[DFT (r2SCAN)] Mo2N (space group I41/amd), Cu migration by the interstitial mechanism (remark: not checked against measurements; the host's order may not be its lowest; the perfect host can distort, which makes this less sure; a lower, rearranged form of the interstitial may be missing): migration barrier in all three dimensions = 2.49 eV, dissolution energy of Cu at the rate-limiting saddle point (reference: bulk copper) = 5.25 eV
[transition-state theory on ωB97M-V//r²SCAN+rVV10] H-terminated Si(001)-(2×1) under −3.0% biaxial strain, reaction H* + H* → H2(g) (recombinative desorption) at neighbouring atoms of two dimers in one row (Si-H and Si-H), 2.22 nm² cell (remark: r2SCAN+rVV10 missed its lab check on barriers): log10 k (k in s⁻¹) at 400 °C = -6.5, log10 k (k in s⁻¹) at 600 °C = -1.7, log10 k (k in s⁻¹) at 800 °C = 1.4, log10 k (k in s⁻¹) at 1000 °C = 3.4
[DFT (r2SCAN)] Al at the Σ5 (310)[001] symmetric tilt grain boundary in fcc Rh, substituting for Rh 1.8 Å from the boundary plane, one solute atom per 0.91 nm² (remark: this method missed its lab check): E_seg vs. substitutional solute in bulk Rh (E_seg < 0: segregation favored) = -0.15 eV
[HSE06 on r²SCAN geometries] a-In–Ga–Zn–O with cation ratio In:Ga:Zn = 2:1:1, O atom (bonded to 2 In and 1 Ga; 3.07 Å from the defect) at interstitial H (charge +1; as a hydroxyl; nearest metals Zn at 2.3 Å, Ga at 2.4 Å, Zn at 2.9 Å, Zn at 3.0 Å and In at 3.0 Å) (remark: such values missed their lab check; a learned potential made the glass; the structure isn't a minimum in HSE06): electric quadrupole coupling constant C_Q of the O-17 nucleus = 6.06 MHz
[LDA on r²SCAN+rVV10 geometries] substitutional N on the O site at the 90° head-to-tail (011) domain wall of orthorhombic Pca2_1 HfO2, a twin that exchanges b and c, by the operation (a,c,b), charge -1, defect at (0.25, 0.75, 0.25) of the non-polar parent's cell, O site 3-fold in one domain and 4-fold in the other, one defect per 74 Å² of wall (remark: not checked against measurements; the periodic cell distorts the wall's potential step; uncorrected for its images' field, which can attract the wall): absolute domain-to-domain energy difference of the defect = 0.373 eV
[DFT (r2SCAN)] interstitial chlorine in amorphous indium gallium zinc oxide (In:Ga:Zn = 4:1:1), charge -1, as a chloride ion, with Cl bonded to In at 2.61 Å, In at 2.65 Å, In at 2.91 Å, In at 2.92 Å (remark: a learned potential made the glass): highest harmonic wavenumber of the defect with the host atoms frozen = 268 1/cm, Bader partial charge on that chlorine = -0.69 e
[ωB97M-V//ωB97X-D3(BJ)] the gas-phase dissociative ionization e⁻ + Ph → C6H4⁺ (SMILES c1ccccc#1) + H + 2 e⁻, parent molecule: phenyl radical (remark: not checked against measurements): thermodynamic threshold energy at 0 K = 12.99 eV
[RPBE] gallium arsenide (GaAs) (space group F-43m, no. 216), in tension along [111], other stresses relaxed: true stress at 1% elongation = 1.10 GPa, true stress at 2.5% elongation = 2.69 GPa, true stress at 5% elongation = 5.08 GPa, true stress at 7.5% elongation = 7.07 GPa, true stress at 10% elongation = 8.55 GPa, true stress at 12.5% elongation = 9.43 GPa
[ωB97M-V//PBE0-D3(BJ)] gas-phase reaction SiO → O + Si (remark: not checked against measurements): ΔH_rxn at 298 K = 800.7 kJ mol⁻¹
[ωB97M-V//ωB97X-D3(BJ)] gaseous C6HF4 (SMILES Fc1[c]cc(F)c(F)c1F) (remark: not checked against measurements): adiabatic ionisation potential (AIP) = 9.45 eV
[r²SCAN+rVV10//rev-vdW-DF2] ScCl adsorbed on the mixed aluminum/scandium-terminated (111) face of Al3Sc already covered with 12.1 nitrogen atoms per square nanometer, 1.16 nm² cell (remark: the same calculation in rev-vdW-DF2 missed its lab check on clean surfaces; the surface itself rearranges; the layer has a lower arrangement that the search missed; may include a further rebuilding of the surface): formation energy relative to Sc(s), HCl(g) and H2(g) = -5.41 eV, change in adsorption energy relative to the clean surface (positive = weaker binding) = -2.93 eV
[transition-state theory on rev-vdW-DF2//r²SCAN+rVV10 (no better than guessing on published processes)] clean Mo(110) compared with amorphous SiO2 with an OH density of 4.1 nm⁻², initial uptake of MoOCl4 after the inhibitor acetylacetone (enol) (100 Pa; a full layer wherever it stays), precursor at 10 Pa (remark: this method missed its lab check on sticking probabilities; first steps on ideal surfaces, not a film's selectivity; one patch of a glass that a learned potential made; the limits are for a further step that takes 1 s or no time; the slab has a lower form; this approach missed its lab check on selectivity; uptake on Mo(110) may be too high): lower bound on the orders of magnitude by which uptake is faster on Mo(110) than on SiO2 at 250 °C = -3.6, lower bound on the orders of magnitude by which uptake is faster on Mo(110) than on SiO2 at 400 °C = -5.7, lower bound on the orders of magnitude by which uptake is faster on Mo(110) than on SiO2 at 550 °C = -7.0, upper bound for the uptake rate on Mo(110) relative to that on SiO2, as log10, at 250 °C = 2.3, upper bound for the uptake rate on Mo(110) relative to that on SiO2, as log10, at 400 °C = 1.6, upper bound for the uptake rate on Mo(110) relative to that on SiO2, as log10, at 550 °C = 1.4
[transition-state theory on r²SCAN+rVV10] amorphous SiO2 with 4.1×10¹⁴ OH/cm², RuO4 adsorbed on a full inhibitor layer of butanoic acid (bound by nPrCOOH + OH* → C4H7O2* + H2O; 3.4 per nm²), 1.45 nm² cell (remark: not checked against measurements; one patch of a glass that a learned potential made; the slab has a lower form; with estimated vibrations): activation energy of non-dissociative desorption at 250 °C (Arrhenius) = 0.45 eV, log10 of the desorption prefactor of the molecularly adsorbed species in s⁻¹ at 250 °C = 15.4, log10 of the first-order rate constant for molecular desorption in s⁻¹ at 150 °C = 10.0, log10 of the first-order rate constant for molecular desorption in s⁻¹ at 250 °C = 11.0, log10 of the first-order rate constant for molecular desorption in s⁻¹ at 350 °C = 11.7
[DFT (r2SCAN)] β-silicon nitride (space group P6_3/m, no. 176), carbon–oxygen complex (C_N–O_N), charge 0, on the N site with 3 Si at 1.73 to 1.74 Å and the N site with 3 Si at 1.73 Å (remark: such values missed their lab check): initial-state ΔBE(N 1s) vs. defect-free crystal (single atom at r = 4.1 Å from defect center) = -0.26 eV
[PBEsol at r²SCAN's lattice] zinc-blende CdTe (space group F-43m), As on Te's site next to interstitial H, charge 0, C3v symmetry, local vibrational mode: the 3rd highest of 3, mostly of atoms other than the defect's H, 2-fold degenerate: harmonic vibrational frequency (64-site supercell, single k-point) = 195 1/cm
[r²SCAN+rVV10] hydroxylated monoclinic HfO2(-111), with 2.3 terminal OH and 2.3 bridging OH per nm², band of the antisymmetric C-F stretch of CF bonded to C and two F (mixed with the skeletal bend at C bonded to C and three F; the higher in wavenumber of 2 such; one mode per cell) at the reacting site after the step OH* + CF3COOH → O2CCF3* + H2O, 1.3 nm² cell (remark: the product may have lower forms): mean length of the bonds involved in the stretch = 1.331 Å, interatomic force constant along the bond axis, from the Cartesian Hessian = 26.5 eV/Å², share of the assigned vibration in the band = 57 %
[LAK + Boltzmann transport with a constant relaxation time] GaTa4Se8 (space group F-43m), r2SCAN structure (remark: the same calculation in r2SCAN missed its lab check on Hall coefficients for a constant mean free path): ordinary Hall coefficient for ω_cτ ≪ 1 at 295 K (R_H < 0 for electrons) = -19.9 ×10⁻¹⁰ m³/C
[rev-vdW-DF2] IrCl_ads on iridium (111): Bader charge on the adsorbate (net) = -0.12 e, adsorption-induced work function shift Δφ for a surface area of 1.03 nm² per adsorbate = 0.07 eV, wavenumber of the stiffest harmonic adsorbate mode = 387 1/cm
[HISS] interstitial molecular O2 in amorphous indium zinc oxide (In:Zn = 2:1), at a site beside a void where it rests at charge 0 as a triplet O2 molecule, with O bonded to no metal, and O bonded to no metal (remark: a learned potential made the glass; not checked against measurements, and a related check on crystals missed; one site in one model): (0/2-) thermodynamic transition level below the conduction band edge = 1.03 eV, (0/-) thermodynamic transition level below the conduction band edge = 1.12 eV, (-/2-) thermodynamic transition level below the conduction band edge = 0.93 eV
[DD-RSH-CAM] 1T-HfS2 (space group P-3m1), Zn on Hf's site: (0/2-) thermodynamic transition level above the valence band edge = 0.65 eV, (0/2-) thermodynamic transition level below the conduction band edge = 1.39 eV
[TASK on r²SCAN geometries] SiGe:In (F-43m, N_In = 3.7×10²⁰ cm⁻³, 1.56% of Si sites), ordered alloy, periodic array of neutral dopants, at the undoped r2SCAN lattice, no spin-orbit coupling (remark: not checked against measurements): E_VBM − E_F = 0.201 eV, E_C − E_F = 1.214 eV
[a collision-limit estimate on r²SCAN-D4//PBE0-D3(BJ) with Lindemann falloff] gas-phase reaction Mo((CH3)3CN)2Cl2 → Mo((CH3)3CN)2Cl + Cl (remark: not checked against measurements): log10 of the upper limit to the rate constant in s⁻¹ at 300 °C in 100 Pa of N2 = -20.6
[DFT (r2SCAN)] a-In–Ga–Zn–O with cation ratio In:Ga:Zn = 1:1:2, In atom (neighbours O at 2.09, 2.11, 2.30 and 2.37 Å; nearest metal Zn at 3.02 Å; 1.94 Å from the defect) with the most spin in its sphere at an O vacancy holding one H (charge 0; as H on metal; the missing O was bonded to 2 In and 2 Zn; nearest metals In at 1.9 Å, Zn at 2.0 Å, Zn at 2.2 Å, In at 2.7 Å and Zn at 3.5 Å) (remark: not checked against measurements; a learned potential made the glass; this method's Ga and In couplings were 30 to 70% too small in two measured radicals; the isotropic part lacks core polarization; this form is never the stable one in HSE06): a_iso(¹¹⁵In) = 5841 MHz, principal value of A(¹¹⁵In) with the smallest magnitude = 5730 MHz, A_mid(¹¹⁵In) (hyperfine principal value of intermediate magnitude) = 5733 MHz, largest-magnitude principal value of the ¹¹⁵In hyperfine tensor = 6060 MHz
[rev-vdW-DF2] the reaction Cu(acac)2* + O* → Cu(acac)* + CH3C(O)2CHC(CH3)O* on Cu(111), acac: acetylacetonate (remark: the saddle is only one stage's, and another may be higher; DFT didn't follow the whole path): TS Cu···O distance (bond cleavage) = 2.85 Å, C-O bond length in the transition state (forming bond) = 1.44 Å, abs(ν_imag) at the TS, rigid slab = 39 1/cm, total net Bader charge of the adsorbed species in the TS geometry = -1.72 e, E_ZPE(TS) − E_ZPE(IS) = 0.00 eV